Relaxed structures from a DFT study of a Ga vacancy near the interface of pseudomorphic Al0.5Ga0.5N on GaN(0001)

They can include metastable forms and reference structures, such as a clean host or a free molecule. Learned potentials proposed many of the starting structures, and made any amorphous part.

A periodic cell (Al80Ga239N320, charge +2, net moment 1 μB), relaxed in HSE06:
639
Lattice="12.7344 11.0283 0 -12.7344 11.0283 0 0 0 25.6158" pbc="T T T"
N -9.543 12.835 0.601
N -6.402 12.83 0.607
N 0 1.829 0.734
N -4.776 4.584 0.683
N -1.587 4.586 0.725
N 1.594 4.574 0.674
N 4.77 4.582 0.71
N -6.372 7.333 0.691
N -3.18 7.342 0.727
N 0.003 7.337 0.678
N 3.185 7.341 0.72
N 6.36 7.341 0.676
N -11.151 10.093 0.745
N -7.972 10.089 0.657
N -4.773 10.094 0.724
N -1.592 10.095 0.679
N 1.594 10.1 0.724
N 4.772 10.1 0.679
N 7.958 10.103 0.726
N 11.136 10.1 0.686
N -3.193 12.853 0.667
N -0.001 12.857 0.725
N 3.18 12.856 0.682
N 6.369 12.859 0.727
N 9.55 12.857 0.683
N -4.786 15.605 0.664
N -1.595 15.613 0.72
N 1.586 15.61 0.684
N 4.776 15.611 0.731
N -3.187 18.371 0.725
N -0.007 18.368 0.687
N 3.18 18.359 0.743
Ga 3.182 3.646 1.318
Ga -3.19 3.665 1.343
Ga -4.777 6.418 1.345
Ga 1.59 6.421 1.339
Ga 4.779 6.428 1.35
Ga -6.369 9.171 1.334
Ga -0.003 9.178 1.337
Ga 6.359 9.18 1.337
Ga -11.135 11.938 1.344
Ga -7.965 11.921 1.313
Ga -4.786 11.94 1.311
Ga -1.601 11.934 1.332
Ga 4.769 11.937 1.338
Ga -6.366 14.672 1.308
Ga -3.192 14.689 1.327
Ga 3.175 14.69 1.341
Ga -4.787 17.443 1.331
Ga 0.001 3.672 1.362
Ga -1.586 6.428 1.354
Ga -9.551 9.169 1.361
Ga -3.174 9.183 1.353
Ga 3.188 9.186 1.35
Ga 9.547 9.181 1.355
Ga 1.595 11.941 1.351
Ga 7.96 11.942 1.355
Ga 11.129 11.932 1.351
Ga 0 14.695 1.351
Ga 6.372 14.697 1.355
Ga -1.595 17.45 1.353
Ga 1.577 17.439 1.351
Ga 4.78 17.445 1.364
Ga -0.022 20.197 1.356
N -3.185 3.668 3.299
N 0.002 3.669 3.306
N 3.18 3.656 3.273
N -4.777 6.425 3.3
N -1.59 6.426 3.305
N 1.591 6.419 3.293
N 4.775 6.42 3.297
N -9.551 9.182 3.306
N -6.375 9.182 3.289
N -3.184 9.184 3.303
N -0.002 9.179 3.294
N 3.185 9.181 3.302
N 6.363 9.18 3.294
N 9.55 9.183 3.306
N -11.137 11.942 3.292
N -7.965 11.936 3.267
N -4.787 11.944 3.271
N -1.599 11.938 3.29
N 1.591 11.94 3.303
N 4.772 11.939 3.296
N 7.961 11.941 3.306
N 11.141 11.938 3.302
N -6.37 14.683 3.267
N -3.19 14.694 3.285
N -0.002 14.697 3.303
N 3.179 14.696 3.299
N 6.369 14.699 3.307
N -4.782 17.448 3.288
N -1.594 17.454 3.304
N 1.585 17.452 3.305
N 4.775 17.454 3.313
N -0.006 20.209 3.305
Ga 0 1.829 3.937
Ga -4.776 4.589 3.942
Ga -1.594 4.589 3.94
Ga 1.596 4.585 3.935
Ga 4.775 4.578 3.918
Ga -6.367 7.345 3.94
Ga -3.185 7.346 3.937
Ga 0.001 7.345 3.938
Ga 3.183 7.343 3.933
Ga 6.366 7.343 3.934
Ga -11.146 10.101 3.937
Ga -7.96 10.101 3.935
Ga -4.78 10.105 3.922
Ga -1.592 10.103 3.935
Ga 1.59 10.101 3.933
Ga 4.775 10.103 3.936
Ga 7.955 10.101 3.936
Ga 11.138 10.101 3.946
Ga -9.548 12.855 3.935
Ga -6.373 12.854 3.923
Ga -3.191 12.857 3.922
Ga -0.005 12.857 3.931
Ga 3.182 12.859 3.938
Ga 6.364 12.859 3.937
Ga 9.549 12.861 3.943
Ga -4.782 15.61 3.921
Ga -1.598 15.613 3.931
Ga 1.589 15.613 3.941
Ga 4.773 15.613 3.94
Ga -3.19 18.369 3.933
Ga -0.005 18.37 3.945
Ga 3.18 18.369 3.941
N 0.002 1.832 5.893
N -4.776 4.592 5.897
N -1.591 4.59 5.896
N 1.594 4.587 5.89
N 4.773 4.585 5.878
N -3.185 7.348 5.893
N 0.001 7.346 5.893
N 3.182 7.345 5.889
N 6.364 7.346 5.889
N -6.368 7.35 5.895
N -11.144 10.107 5.893
N -7.961 10.107 5.89
N -4.779 10.107 5.882
N -1.593 10.104 5.89
N 1.59 10.104 5.889
N 4.774 10.105 5.892
N 7.957 10.105 5.892
N 11.141 10.106 5.899
N -9.55 12.86 5.888
N -6.373 12.859 5.88
N -3.19 12.86 5.881
N -0.003 12.861 5.888
N 3.182 12.862 5.894
N 6.366 12.862 5.893
N 9.551 12.863 5.898
N -4.782 15.615 5.88
N -1.596 15.618 5.888
N 1.59 15.619 5.896
N 4.774 15.619 5.896
N -3.187 18.375 5.889
N -0.002 18.377 5.899
N 3.181 18.378 5.897
Ga -3.185 3.673 6.531
Ga 0.001 3.671 6.53
Ga 3.185 3.67 6.527
Ga -4.776 6.431 6.529
Ga -1.593 6.43 6.528
Ga 1.592 6.427 6.527
Ga 4.774 6.425 6.521
Ga -9.552 9.187 6.531
Ga -6.368 9.188 6.526
Ga -3.187 9.188 6.523
Ga -0.001 9.187 6.525
Ga 3.182 9.186 6.524
Ga 6.365 9.185 6.525
Ga 9.547 9.184 6.528
Ga -11.143 11.943 6.532
Ga -7.96 11.943 6.529
Ga -4.779 11.943 6.522
Ga -1.595 11.944 6.521
Ga 1.589 11.943 6.524
Ga 4.774 11.944 6.527
Ga 7.957 11.943 6.528
Ga 11.143 11.944 6.532
Ga -6.371 14.697 6.522
Ga -3.188 14.698 6.518
Ga -0.004 14.699 6.525
Ga 3.182 14.7 6.529
Ga 6.365 14.7 6.53
Ga -4.778 17.454 6.52
Ga -1.596 17.456 6.527
Ga 1.59 17.457 6.531
Ga 4.774 17.458 6.53
Ga -0.001 20.215 6.532
N -3.184 3.677 8.487
N 0.001 3.674 8.492
N 3.183 3.673 8.486
N -4.777 6.434 8.486
N -1.594 6.433 8.488
N 1.591 6.43 8.485
N 4.774 6.428 8.482
N -9.552 9.192 8.493
N -6.37 9.192 8.485
N -3.187 9.19 8.483
N -0.001 9.189 8.482
N 3.182 9.189 8.483
N 6.366 9.189 8.481
N 9.55 9.19 8.486
N -11.141 11.947 8.493
N -7.961 11.947 8.487
N -4.78 11.947 8.482
N -1.594 11.947 8.478
N 1.59 11.947 8.484
N 4.775 11.947 8.483
N 7.958 11.947 8.487
N 11.144 11.949 8.49
N -6.371 14.701 8.484
N -3.186 14.703 8.476
N -0.001 14.704 8.484
N 3.183 14.705 8.486
N 6.366 14.705 8.489
N -4.776 17.459 8.477
N -1.593 17.461 8.485
N 1.592 17.462 8.487
N 4.774 17.462 8.489
N 0.002 20.22 8.49
Ga 0 1.836 9.127
Ga -4.776 4.597 9.119
Ga -1.594 4.595 9.12
Ga 1.594 4.595 9.121
Ga 4.772 4.593 9.12
Ga -6.368 7.354 9.119
Ga -3.187 7.353 9.12
Ga -0.001 7.353 9.115
Ga 3.182 7.352 9.114
Ga 6.368 7.352 9.11
Ga -11.144 10.11 9.128
Ga -7.958 10.111 9.123
Ga -4.778 10.108 9.117
Ga -1.593 10.11 9.113
Ga 1.589 10.109 9.116
Ga 4.775 10.11 9.113
Ga 7.956 10.109 9.117
Ga 11.142 10.109 9.117
Ga -9.55 12.866 9.125
Ga -6.37 12.864 9.121
Ga -3.184 12.867 9.111
Ga -0.003 12.865 9.115
Ga 3.183 12.867 9.115
Ga 6.364 12.866 9.119
Ga 9.55 12.868 9.118
Ga -4.775 15.623 9.109
Ga -1.594 15.621 9.114
Ga 1.592 15.623 9.117
Ga 4.773 15.624 9.122
Ga -3.186 18.379 9.116
Ga 0 18.38 9.118
Ga 3.182 18.379 9.122
N 0.002 1.837 11.095
N -4.775 4.602 11.078
N -1.595 4.598 11.082
N 1.597 4.597 11.085
N 4.769 4.595 11.087
N -6.367 7.358 11.078
N -3.188 7.355 11.082
N 0 7.357 11.074
N 3.18 7.356 11.076
N 6.37 7.357 11.069
N -11.144 10.116 11.095
N -7.958 10.118 11.087
N -4.779 10.11 11.079
N -1.592 10.113 11.072
N 1.588 10.112 11.077
N 4.777 10.115 11.071
N 7.956 10.113 11.078
N 11.145 10.114 11.077
N -9.549 12.87 11.091
N -6.373 12.865 11.088
N -3.182 12.87 11.069
N -0.003 12.869 11.076
N 3.185 12.872 11.073
N 6.364 12.871 11.08
N 9.553 12.873 11.077
N -4.772 15.628 11.068
N -1.594 15.625 11.075
N 1.594 15.629 11.075
N 4.772 15.629 11.084
N -3.186 18.382 11.077
N 0.003 18.386 11.077
N 3.182 18.384 11.085
Ga -3.189 3.68 11.716
Ga -0.002 3.683 11.704
Ga 3.182 3.675 11.729
Ga -4.78 6.438 11.72
Ga -1.593 6.44 11.704
Ga 1.589 6.441 11.71
Ga 4.777 6.443 11.696
Ga -9.548 9.192 11.709
Ga -6.367 9.192 11.718
Ga -3.183 9.196 11.705
Ga -0.004 9.195 11.712
Ga 3.184 9.198 11.699
Ga 6.364 9.195 11.709
Ga 9.551 9.194 11.701
Ga -4.769 11.949 11.701
Ga -1.593 11.95 11.711
Ga 11.136 11.948 11.714
Ga -11.137 11.953 11.726
Ga -7.963 11.951 11.731
Ga 1.593 11.953 11.701
Ga 4.772 11.951 11.713
Ga 7.958 11.953 11.703
Ga -6.361 14.711 11.697
Ga -3.184 14.706 11.709
Ga 0.002 14.709 11.702
Ga 3.181 14.707 11.716
Ga 6.367 14.711 11.707
Ga -4.777 17.464 11.708
Ga -1.59 17.464 11.701
Ga 1.591 17.463 11.718
Ga 4.777 17.467 11.712
Ga -0.004 20.219 11.716
N -3.217 3.669 13.688
N 0.026 3.703 13.664
N 3.155 3.659 13.721
N -4.809 6.427 13.692
N 1.561 6.428 13.682
N -1.564 6.46 13.663
N 4.807 6.465 13.654
N -9.518 9.213 13.669
N -6.397 9.181 13.689
N -3.156 9.216 13.664
N -0.031 9.182 13.682
N 3.214 9.218 13.657
N 6.338 9.184 13.679
N 9.582 9.216 13.659
N -7.993 11.942 13.721
N -1.619 11.937 13.68
N 4.746 11.939 13.682
N 11.109 11.937 13.687
N -11.103 11.975 13.707
N -4.739 11.967 13.658
N 1.624 11.973 13.657
N 7.988 11.974 13.66
N -6.33 14.733 13.654
N -3.21 14.693 13.677
N 0.034 14.73 13.658
N 3.155 14.696 13.686
N 6.397 14.732 13.664
N -4.804 17.453 13.678
N -1.56 17.485 13.658
N 1.566 17.453 13.691
N 4.807 17.491 13.673
N -0.03 20.207 13.69
Ga -0.012 1.852 14.268
Al -4.78 4.606 14.267
Ga -1.597 4.609 14.275
Al 1.579 4.613 14.25
Ga 4.795 4.617 14.256
Al -6.368 7.364 14.277
Ga -3.184 7.364 14.28
Al -0.005 7.365 14.259
Ga 3.186 7.368 14.268
Al 6.372 7.366 14.254
Ga -11.139 10.1 14.277
Al -7.956 10.105 14.264
Ga -4.774 10.116 14.284
Al -1.594 10.118 14.261
Ga 1.594 10.121 14.271
Al 4.775 10.12 14.258
Ga 7.961 10.121 14.271
Al 11.139 10.115 14.261
Al -9.547 12.873 14.311
Ga -6.345 12.881 14.261
Al -3.177 12.873 14.258
Ga 0.005 12.875 14.272
Al 3.183 12.875 14.261
Ga 6.367 12.878 14.275
Al 9.544 12.876 14.261
Al -4.766 15.634 14.255
Ga -1.586 15.63 14.272
Al 1.593 15.629 14.264
Ga 4.777 15.634 14.28
Ga -3.179 18.389 14.27
Al -0.001 18.381 14.262
Ga 3.187 18.388 14.289
N 0.011 1.868 16.236
N -4.811 4.593 16.168
N -1.567 4.624 16.239
N 1.542 4.604 16.154
N 4.824 4.643 16.221
N -0.038 7.349 16.16
N -6.401 7.355 16.184
N -3.159 7.38 16.242
N 3.213 7.382 16.232
N 6.344 7.353 16.152
N -11.114 10.114 16.249
N -7.986 10.088 16.167
N -1.628 10.101 16.16
N 1.62 10.137 16.233
N 4.744 10.103 16.157
N 7.99 10.14 16.232
N 11.111 10.101 16.163
N -6.309 12.902 16.221
N -3.205 12.858 16.154
N 0.034 12.893 16.232
N 3.154 12.86 16.159
N 6.395 12.897 16.236
N 9.513 12.862 16.162
N -4.797 15.619 16.151
N -1.559 15.647 16.232
N 1.564 15.616 16.163
N 4.804 15.656 16.243
N -3.15 18.408 16.231
N -0.031 18.364 16.162
N -4.756 10.132 16.25
N -9.576 12.861 16.308
N 3.215 18.416 16.259
Ga 3.18 3.783 16.732
Ga -3.2 3.686 16.802
Al -0.007 3.694 16.792
Ga -4.787 6.443 16.814
Al -1.592 6.451 16.797
Ga 1.575 6.464 16.795
Al 4.793 6.472 16.786
Al -9.533 9.204 16.83
Ga -6.377 9.196 16.845
Al -3.179 9.205 16.803
Ga -0.011 9.204 16.798
Al 3.19 9.211 16.792
Ga 6.361 9.204 16.794
Al 9.552 9.201 16.793
Al -11.204 11.92 16.756
Ga -7.865 11.912 16.765
Ga 11.112 11.949 16.799
Al -4.745 11.961 16.804
Ga -1.592 11.953 16.8
Al 1.6 11.962 16.795
Ga 4.766 11.955 16.799
Al 7.958 11.963 16.795
Al -6.341 14.726 16.79
Ga -3.185 14.707 16.799
Al 0.009 14.715 16.796
Ga 3.177 14.709 16.803
Al 6.37 14.72 16.801
Ga -4.777 17.469 16.794
Al -1.588 17.467 16.794
Ga 1.585 17.462 16.805
Al 4.782 17.475 16.812
Ga -0.023 20.204 16.799
N 0.038 3.703 18.696
N 3.159 3.7 18.741
N -1.56 6.462 18.696
N 4.815 6.477 18.684
N -3.154 9.221 18.7
N 3.22 9.223 18.689
N 9.585 9.222 18.69
N -11.125 11.963 18.688
N -4.728 11.977 18.685
N 1.633 11.976 18.691
N 7.994 11.982 18.692
Al -9.534 12.891 18.682
N 0.04 14.734 18.692
N 6.401 14.74 18.698
N -6.326 14.753 18.674
N -1.557 17.487 18.689
N 4.81 17.502 18.71
N -3.218 3.676 18.766
N -4.822 6.444 18.779
N 1.561 6.426 18.761
N -6.442 9.229 18.837
N -0.03 9.181 18.76
N 6.339 9.19 18.756
N -9.494 9.254 18.752
N -1.612 11.936 18.757
N 4.747 11.942 18.761
N 11.112 11.942 18.767
N -7.96 11.965 18.755
N -3.211 14.695 18.758
N 3.157 14.698 18.765
N -4.801 17.462 18.752
N 1.567 17.459 18.77
N -0.036 20.205 18.765
Ga -0.002 1.857 19.315
Al -4.789 4.614 19.334
Ga -1.591 4.615 19.329
Al 1.582 4.61 19.305
Ga 4.817 4.628 19.293
Ga -3.18 7.373 19.336
Al -0.011 7.365 19.321
Ga 3.196 7.377 19.318
Al 6.376 7.372 19.317
Ga -11.148 10.1 19.322
Ga -4.762 10.142 19.344
Al -1.595 10.118 19.328
Ga 1.601 10.127 19.326
Al 4.772 10.121 19.325
Ga 7.967 10.129 19.325
Al 11.128 10.112 19.324
Al -3.177 12.871 19.332
Ga 0.015 12.878 19.329
Al 3.182 12.873 19.329
Ga 6.374 12.885 19.329
Al 9.537 12.88 19.325
Al -4.768 15.639 19.328
Ga -1.58 15.631 19.329
Al 1.591 15.626 19.33
Ga 4.784 15.641 19.337
Ga -3.172 18.395 19.326
Al -0.009 18.372 19.326
Ga 3.196 18.395 19.342
Al -6.386 7.385 19.358
Al -7.983 10.211 19.422
Ga -6.318 12.912 19.408
N -4.814 4.597 21.228
N 1.568 4.568 21.209
N -0.039 7.335 21.217
N 6.353 7.363 21.212
N -1.618 10.089 21.222
N 4.743 10.099 21.22
N 11.101 10.097 21.223
N -3.157 12.846 21.219
N 3.158 12.853 21.223
N 9.514 12.863 21.221
N 1.564 15.606 21.224
N -4.783 15.659 21.218
N -0.04 18.34 21.221
N 0.061 1.846 21.287
N -1.546 4.608 21.293
N 4.838 4.656 21.261
N -6.426 7.395 21.252
N -3.152 7.373 21.298
N 3.219 7.376 21.288
N -11.153 10.076 21.289
N -4.734 10.138 21.302
N 1.627 10.129 21.29
N 7.993 10.144 21.289
N 0.053 12.886 21.29
N 6.4 12.897 21.292
N -6.164 12.985 21.265
N -1.553 15.64 21.289
N 4.809 15.659 21.299
N -3.14 18.417 21.289
N 3.215 18.414 21.305
N -8.072 10.286 21.473
Al -4.75 11.986 21.828
Al -6.311 14.696 21.829
Ga -3.191 14.695 21.844
Ga -3.2 3.688 21.865
Al 0.006 3.676 21.874
Ga 3.215 4.036 21.948
Al -1.59 6.438 21.865
Ga -4.793 6.451 21.869
Ga 1.568 6.487 21.86
Al 4.819 6.499 21.853
Al -9.613 9.161 21.928
Ga -6.343 9.245 21.927
Al -3.168 9.2 21.866
Ga -0.007 9.198 21.861
Al 3.193 9.21 21.861
Ga 6.362 9.209 21.86
Al 9.543 9.198 21.864
Ga -1.575 11.944 21.861
Ga 11.085 11.937 21.867
Al 1.609 11.955 21.863
Ga 4.769 11.951 21.863
Al 7.956 11.962 21.864
Al 0.009 14.703 21.861
Ga 3.179 14.701 21.866
Al 6.371 14.718 21.867
Al -1.596 17.449 21.863
Ga 1.577 17.441 21.869
Ga -4.768 17.478 21.859
Al 4.78 17.476 21.882
Ga -0.073 20.153 21.871
Al -11.383 11.747 21.978
N -8.483 11.509 22.149
N -8.125 11.705 23.517
N 4.811 6.442 23.745
N -4.72 11.938 23.736
N -6.339 14.717 23.733
N 3.156 3.62 23.781
N -3.215 3.652 23.82
N 0.036 3.683 23.758
N -4.804 6.403 23.824
N -1.551 6.445 23.757
N 1.565 6.394 23.811
N -9.562 9.144 23.795
N -3.14 9.199 23.76
N -0.026 9.159 23.818
N 3.222 9.202 23.755
N 6.332 9.168 23.817
N 9.579 9.207 23.758
N -11.151 11.934 23.77
N -1.615 11.915 23.821
N 4.744 11.924 23.82
N 11.102 11.922 23.818
N 1.632 11.96 23.758
N 7.993 11.966 23.758
N -3.22 14.674 23.808
N 0.032 14.712 23.757
N 3.149 14.677 23.823
N 6.404 14.72 23.761
N -4.813 17.439 23.818
N 1.542 17.419 23.824
N -1.566 17.471 23.757
N 4.807 17.469 23.773
N -0.052 20.182 23.824
N -6.384 9.136 23.855
Ga -6.336 12.843 24.239
Al -9.579 12.811 24.326
Ga -0.035 1.848 24.422
Al -4.779 4.585 24.403
Ga -1.596 4.599 24.396
Al 1.566 4.585 24.413
Ga 4.82 4.598 24.4
Al -6.363 7.315 24.416
Ga -3.175 7.349 24.394
Al -0.004 7.345 24.401
Ga 3.194 7.355 24.392
Al 6.369 7.351 24.398
Ga -11.161 10.05 24.441
Al -7.977 9.979 24.397
Ga -4.751 10.099 24.399
Al -1.588 10.099 24.399
Ga 1.6 10.108 24.391
Al 4.772 10.105 24.399
Ga 7.959 10.111 24.393
Al 11.122 10.096 24.41
Al -3.176 12.855 24.385
Ga 0.009 12.859 24.391
Al 3.181 12.857 24.401
Ga 6.37 12.866 24.394
Al 9.535 12.862 24.405
Al -4.771 15.613 24.384
Ga -1.59 15.612 24.385
Al 1.58 15.599 24.403
Ga 4.78 15.609 24.398
Ga 3.171 18.322 24.419
Ga -3.183 18.377 24.393
Al -0.018 18.352 24.41
